First-principles data

amorphous Si3N4 with 4.3 NH2 and 4.3 NH per nm², reaction [C5H7O2]* + Hf(NEtMe)4 → NEtMe* + [C5H7O2]Hf(NEtMe)3 (Hf(NEtMe)4 = tetrakis(ethylmethylamido)hafnium) at a full inhibitor layer of acetylacetone (enol) (bound by Hacac + NH2* → C5H7O2* + NH3; 3.4 per nm²), 1.16 nm² cell
functional: ωB97M-V//r²SCAN+rVV10
remark: not checked against measurements; from a constrained structure, not a true saddle; its edge-sharing tetrahedra may be unusually reactive; one patch of a glass that a learned potential made; other bonds change too; the slab has a lower form
saddle-point energy relative to the isolated reactants: 5.10 eV
surface reaction barrier starting from the adsorbed state: 6.06 eV

methylated amorphous SiO₂ as a model for SiOCH, with 2.8 Si–CH₃ nm⁻² and 1.4 OH nm⁻², reaction O-H* + Ru(acac)2(CO)2 → O-Ru(acac)(CO)2* + Hacac (Ru(acac)2(CO)2 = bis(acetylacetonato)dicarbonylruthenium) at a full inhibitor layer of bis(dimethylamino)dimethylsilane (bound by SiMe2(NMe2)2 + H* → SiC4H12N* + C2H7N; 0.7 per nm²), slab cell with a surface area of 1.45 nm²
functional: rev-vdW-DF2//r²SCAN+rVV10
remark: not checked against measurements; from a constrained structure, not a true saddle; one patch of a glass that a learned potential made; the slab may have a lower form
saddle-point energy relative to the isolated reactants: 0.71 eV
surface reaction barrier starting from the adsorbed state: 1.43 eV
shift of the transition-state energy by the inhibitor, inhibited less uninhibited surface, each at its best site: 0.33 eV

bare TiN(100) surface, reaction HfCl4 → HfCl3* + Cl* at a full inhibitor layer of ethanol (bound by EtOH → C2H5O* + ½ H2; 6.7 per nm²), less one molecule per cell,, slab cell with a surface area of 1.78 nm²
functional: optB88-vdW//r²SCAN+rVV10
remark: not checked against measurements; the top may be a constrained point on the way into the layer
saddle-point energy relative to the isolated reactants: -0.45 eV
shift of the transition-state energy by the inhibitor, inhibited less uninhibited surface, each at its best site: 1.38 eV

amorphous Al2O3 with 7.2 OH per nm², reaction Mo(CO)6 → Mo(CO)5* + CO at a full inhibitor layer of acetic acid (bound by AcOH + OH* → C2H3O2* + H2O; 5.4 per nm²), 1.11 nm² cell
functional: r²SCAN+rVV10
remark: not checked against measurements; a surface atom is drawn up, over an unknown barrier; an unconfirmed saddle; one patch of a glass that a learned potential made; the reference layer relaxed to a lower form; the slab has a lower form
saddle-point energy relative to the isolated reactants: 2.05 eV
surface reaction barrier starting from the adsorbed state: 2.62 eV

a-HfO₂ with a surface OH coverage of 6.7 per nm², reaction Hf(NMe2)4 → HfC8H24N4(H)* (in which the surface's O-H bond parts, with what it took from the surface in brackets; Hf(NMe2)4 = tetrakis(dimethylamido)hafnium) at a full inhibitor layer of trimethoxy(phenyl)silane (bound by SiPh(OMe)3 + H* → SiC8H11O2* + CH4O; 2.5 per nm²), slab cell with a surface area of 1.19 nm²
functional: ωB97M-V//r²SCAN+rVV10
remark: not checked against measurements; a surface atom is drawn up, over an unknown barrier; an unconfirmed saddle; one patch of a glass that a learned potential made
saddle-point energy relative to the isolated reactants: 0.76 eV
surface reaction barrier starting from the adsorbed state: 1.75 eV
shift of the transition-state energy by the inhibitor, inhibited less uninhibited surface, each at its best site: 3.41 eV

amorphous TiO2 with 4.1 OH per nm², reaction O-H* + Ru(EtCp)2 → O-Ru(EtCp)* + EtCpH (Ru(EtCp)2 = bis(ethylcyclopentadienyl)ruthenium) at a full inhibitor layer of butanethiol (bound by BuSH + OH* → C4H9S* + H2O; 2.7 per nm²), less one molecule per cell,, 1.46 nm² cell
functional: optB88-vdW//r²SCAN+rVV10
remark: not checked against measurements; one patch of a glass that a learned potential made
saddle-point energy relative to the isolated reactants: 0.87 eV
surface reaction barrier starting from the adsorbed state: 1.96 eV
shift of the transition-state energy by the inhibitor, inhibited less uninhibited surface, each at its best site: 0.84 eV
adsorbed-product state energy with respect to the isolated reactants: -0.69 eV
net reaction energy with reactants and products at infinite separation: 0.99 eV

bare W(110) surface, reaction MoCl5 → MoCl4* + Cl* at a full inhibitor layer of C6H6 (bound by C6H6 → C6H5* + ½ H2; 2.7 per nm²), slab cell with a surface area of 1.48 nm²
functional: rev-vdW-DF2//r²SCAN+rVV10
remark: not checked against measurements; the inhibitors move aside, over an unknown barrier; the top may be a constrained point on the way into the layer
saddle-point energy relative to the isolated reactants: -0.14 eV
shift of the transition-state energy by the inhibitor, inhibited less uninhibited surface, each at its best site: 6.00 eV

bare Mo(110) surface, reaction [O]* + MoO2Cl2 → Cl* + [O]MoO2Cl* at a full inhibitor layer of butanoic acid (bound by nPrCOOH → C4H7O* + O* + ½ H2; 3.9 per nm²), slab cell with a surface area of 1.54 nm²
functional: optB88-vdW//r²SCAN+rVV10
remark: not checked against measurements
saddle-point energy relative to the isolated reactants: -0.53 eV
surface reaction barrier starting from the adsorbed state: 0.63 eV
adsorbed-product state energy with respect to the isolated reactants: -1.53 eV
net reaction energy with reactants and products at infinite separation: 3.24 eV